Calculated properties

Mg₃Rh₃As [R3̄m, no. 166] by r2SCAN -> bulk elastic modulus 123 GPa
NbNi4P16 [C2/c] by r2SCAN -> bulk elastic modulus 132 GPa
VRu₂Pt [P4/mmm, no. 123] by r2SCAN -> bulk elastic modulus 300 GPa
CaNb2O3(PO4)2 [C2/c] by r2SCAN -> bulk elastic modulus 94 GPa